Simulation summary

We ran hybrid DFT (HSE06) on SrLaCd2Si2 (Pmma, #51) and found that its near-Fermi-level density of states (DOS, window half-width ≈ 0.4 eV) is 0.445 states/eV per atom.
When Ni5Sn (Cmmm, #65) is calculated with DFT (PBEsol), the volume per atom is 11.7 Å^3/atom.
We ran DFT (r2SCAN) on Mg2Mo4NiRh5 (I4/mmm, #139) (ε_biax = -1% in the (001) plane) and found that its near-Fermi-level density of states (DOS, window half-width ≈ 0.4 eV) is 0.625 states/eV per atom and its average in-plane stress (σxx + σyy)/2 (tensile > 0) is -3.696 GPa.
We ran DFT (LDA) on Ru3Te2 (R32, #155) and found that its volume per atom is 19.2 Å^3/atom.
When Pb6CdSnSe8 (P2/m) (-1% uniaxial strain along [100]) is calculated with BEEF-vdW, the ΔE vs. the undeformed cell is 0.487 meV/atom and the uniaxial stress (tension positive) is -0.495 GPa.
When WRhNiAg (P4mm, #99) is calculated with optPBE-vdW (remark: doubtful: it includes the strain energy of another functional's geometry), the ΔEf is 0.30 eV atom⁻¹.
We ran MACE-MPA-0 (machine-learned potential) on MoRu2Ni (P4/mmm, #123) (remark: without LO-TO splitting) and found that its maximum zone-center phonon frequency (no LO-TO splitting) is 184 cm^-1.
When Hf2SiGe3 (C2) is calculated with DFT (r2SCAN), the near-Fermi-level density of states (DOS, window half-width ≈ 0.2 eV) is 0.300 states/eV per atom.
We ran DFT (PBEsol) on Li2HgSiS3Se (Cm) (remark: doubtful) and found that its hole eff. mass (directional harmonic avg.) is 1.392 m₀.
We ran DFT (r2SCAN) on Mo4AlSn (I422, #97) and found that its elastic stiffness coefficient c33 is 303.6 GPa, its elastic stiffness coefficient c44 is 69.11 GPa and its ν (Hill average) is 0.395.
When Ge3Si (P21/m) (-2% biaxial strain in the (001) plane) is calculated with CHGNet 0.3.0 (machine-learned potential), the volume per atom is 22.6 Å^3/atom.
When HfCo2P2 (I4/mmm) is calculated with DFT (r2SCAN), the volume per atom is 12.6 Å^3/atom.